{"formula": "oxygen adatom on a clean palladium (111) surface", "case": "surface coverage 0.95 /nm²", "xc": "RPBE", "d_min(O_ads-Pd_surf) [Å]": 2.00}